First-principles data

freestanding Hf$_{0.5}$Zr$_{0.5}$O$_{2}$ membrane with (010) faces and 4 cation layers, derived from the antipolar orthorhombic Pbca polymorph, Miller indices referred to a 10.0 × 5.2 × 5.1 Å cell, alternating Hf and Zr planes, clean surface
functional: r2SCAN+rVV10
remark: not checked against measurements
effective coordination number in cation layer 1 (counted from the surface, mean of both faces): 5.25
effective coordination number in cation layer 2 (counted from the surface, mean of both faces): 6.7

clean W(110) surface, reaction [S]* + Hf(NMe2)4 → NMe2* + [S]Hf(NMe2)3* (Hf(NMe2)4 = tetrakis(dimethylamido)hafnium) at a full inhibitor layer of butanethiol (bound by BuSH → C4H9* + S* + ½ H2; 2.7 per nm²), 1.48 nm² periodic slab model
functional: rev-vdW-DF2//r2SCAN+rVV10
remark: not checked against measurements; from a constrained structure, not a true saddle
transition-state energy (relative to the separated reactants): 0.42 eV
activation barrier (from the adsorbed state): 1.19 eV

freestanding ZrO$_{2}$ membrane with (011) faces and 8 cation layers, derived from the antipolar orthorhombic Pbca polymorph, pristine surface, indexed using lattice parameters 10.1, 5.3 and 5.1 Å
functional: one-shot HSE06 on r2SCAN+rVV10 orbitals and geometries
remark: not checked against measurements
surface energy (mean of both faces): 1.61 J/m2
energy relative to the bulk monoclinic (P21/c) phase: 518.7 meV per cation
energy of the crystal that it was cut from relative to the bulk monoclinic (P21/c) phase: 54.5 meV per cation

MoO$_{2}$Cl$_{2}$_ads → MoO$_{2}$Cl_ads + Cl_ads on silicon-terminated Mo$_{5}$Si$_{3}$(110)
functional: optB88-vdW//rev-vdW-DF2
remark: this method puts whole depositions too far uphill
reaction energy (each species adsorbed separately): -0.82 eV

amorphous InGaZnO_x (In/Ga/Zn molar ratio 1/1/4), O atom (bonded to 1 In and 3 Zn; 3.80 Å from the defect) at an O vacancy holding two H (charge +2; as one H on metal and a hydroxyl; the missing O was bonded to 4 Zn; nearest metals Zn at 2.0 Å, Zn at 2.3 Å, Zn at 2.3 Å, Zn at 2.3 Å and Zn at 3.5 Å)
functional: LAK on r2SCAN geometries
remark: such values missed their lab check; a learned potential made the glass
quadrupole coupling C_Q of ¹⁷O: -2.33 MHz

WCl5 adsorbed on β-Si3N4(0001) with 6.0 OH and 6.0 NH per nm², coverage 0.67 per nm², intact
functional: r2SCAN+rVV10
remark: the surface is metastable, as it has a lower form; a bond of the surface opens
deformation energy of the surface: 2.10 eV
deformation energy of the adsorbate: 1.05 eV
interaction energy of the deformed adsorbate and surface: -4.86 eV
nonlocal dispersion term of the adsorption energy: -0.54 eV
zero-point energy change on adsorption: 0.03 eV
highest harmonic wavenumber of the adsorbate: 392 cm-1

aqueous-phase [WO$_{2}$(C$_{2}$O$_{4}$)(OH)(H$_{2}$O)]−, distorted octahedral, singlet, ligand bound by 2 carboxyl O; ligand, in any protonation state: oxalate
functional: B3LYP-D4/C-PCM with no outer waters
shortest bond length from W to the ligand's carboxyl O: 2.070 Å
longest bond length from W to the ligand's carboxyl O: 2.160 Å
shortest bond length from W to oxo: 1.732 Å
longest bond length from W to oxo: 1.740 Å
bond length from W to hydroxide: 1.915 Å
bond length from W to water: 2.394 Å

α-AlF$_{3}$ (11$\bar{2}$0), ligand transfer F* + TiCl4 → Cl* + TiFCl3, which hands Cl to a top Al atom (originally bonded to 5 F), in-plane supercell area: 1.39 nm2
functional: HSE06-D3(BJ)//r2SCAN+rVV10
remark: r2SCAN+rVV10 missed its lab check on barriers; a higher saddle may lie on the way; a lower path may exist
transition-state energy (relative to the separated reactants): -1.01 eV
reverse barrier (from the adsorbed products): 0.45 eV
overall barrier (largest rise from any state to a later one, desorption included): 1.53 eV